formula, system, theory, remark, result
substitutional Ga on the Nb site in amorphous NbN, averaged over sites, RPBE on r2SCAN geometries, not checked against measurements; a learned potential made the glass, substitutional energy with respect to bulk gallium and bulk niobium 2.17 eV
Sc-terminated ScSi(010) surface with one Sc atom at 4.8 Å depth replaced by In, axis convention c < a < b, r2SCAN+rVV10 on rescaled rev-vdW-DF2 geometries, the same calculation in rev-vdW-DF2 missed its lab check on pure metals, substitution energy E_sub with InH₃ gas minus 3/2 H₂ as the In reservoir and solid Sc as the Sc reservoir 0.91 eV
substitutional Mg on the Mo site in amorphous MoN, averaged over sites, PBEsol on r2SCAN geometries, not checked against measurements; a learned potential made the glass, substitutional energy with respect to bulk magnesium and bulk molybdenum 0.09 eV
Sc substituting for one Rh atom in the first layer of the Rh(100) surface, -, r2SCAN+rVV10 on rescaled rev-vdW-DF2 geometries, the same calculation in rev-vdW-DF2 missed its lab check on pure metals, "reaction energy ΔE for host + Sc(s) → Sc-substituted host + Rh(s) -2.89 eV; seg. energy (ref. like site at depth 3.7 Å, negative favors this site) -0.90 eV"
Zr in place of one Si atom 3.0 Å below the Co/Si-terminated CoSi(100) surface, -, rev-vdW-DF2, this method missed its lab check on pure metals; the clean slab may be magnetic, reaction energy ΔE for host + Zr(s) → Zr-substituted host + Si(s) 1.16 eV
Ta in place of one Si atom 2.3 Å below the Mo/Si-terminated tetragonal MoSi2(110) surface, -, BEEF-vdW on rescaled rev-vdW-DF2 geometries, the same calculation in rev-vdW-DF2 missed its lab check on pure metals, "reaction energy ΔE for host + Ta(s) → Ta-substituted host + Si(s) 1.75 eV; seg. energy (ref. like site at depth 4.5 Å, negative favors this site) -0.45 eV"
"Mg_Zr in ZrSi₂(021) (Si-terminated, site depth 4.6 Å)", axis convention c < a < b, r2SCAN+rVV10 on rescaled rev-vdW-DF2 geometries, the same calculation in rev-vdW-DF2 missed its lab check on pure metals, reaction energy ΔE for host + Mg(s) → Mg-substituted host + Zr(s) 3.22 eV
Rh in place of one Co atom 3.8 Å below the Co/Si-terminated CoSi2(110) surface, -, rev-vdW-DF2, this method missed its lab check on pure metals, "Rh-for-Co substitutional energy E_subst (reference states: pure solid Rh, pure ferromagnetic solid Co) 0.05 eV"